First-principles data

crystal; symmetry; method; remark; energy of formation [eV/atom]
TiPt6Pd; P4/mmm; HSE06; -; -0.6
rhombohedral RbBa2TlI6; R3; PBEsol+D3; doubtful: it includes the strain energy of another functional's geometry; -1.9
hexagonal ZrNbAlC; P-6m2; r2SCAN+SOC; -; -0.7
hexagonal Pt3B; P6322; HSE06; doubtful: it includes the strain energy of another functional's geometry; -0.3